Simulation summary

formula & case & method & remark & log10 of the rate constant (s⁻¹) for reaction from the adsorbed state at 100 °C & log10 of the rate constant (s⁻¹) for reaction from the adsorbed state at 200 °C & log10 of the rate constant (s⁻¹) for reaction from the adsorbed state at 300 °C & log10 of the rate constant (s⁻¹) for reaction from the adsorbed state at 400 °C \\
\hline
α-cristobalite SiO2(101) with a single-silanol density of 4.9 nm⁻² & reaction Mg-O-H* + Ti(OMe)4 → Mg-O-Ti(OMe)3* + MeOH (next cycle's ligand exchange; following O-H* + MgCp2 → O-Mg(C5H5)* + CpH and then O-Mg(C5H5)* + H2O → O-Mg(OH)* + CpH; the grafted Mg is bonded to two O and one OH of the surface), periodic cell with a 1.63 nm² cross section & transition-state theory on r2SCAN+rVV10 & this method missed its lab check on barriers; the products lie above the transition state; the starting surface has a lower form & 2.9 & 5.0 & 6.3 & 7.2 \\